r2SCAN+rVV10 run on a shorted capacitor of tetragonal (P4mm) BaTiO3 (001) between RuO2-ended SrRuO3(001) electrodes, 17 cation planes thick, ending in BaO, cubic perovskite SrRuO3 strained to fit the film, abrupt single-domain model, with Pb in place of all the outermost cations at its top interface, polarized toward the top interface, at the interface that the polarization points away from (remark: not checked against measurements) finished: density of atomic contacts across the interface between film-side Ba and electrode-side Ru = 25.4 per nm², shortest Ba(film)–Ru(electrode) distance = 3.45 Å, average contact length d_avg from barium in the film to ruthenium in the electrode = 3.45 Å, density of atomic contacts across the interface between film-side Ba and electrode-side Sr = 6.4 per nm², shortest Ba(film)–Sr(electrode) distance = 3.97 Å, average contact length d_avg from barium in the film to strontium in the electrode = 3.97 Å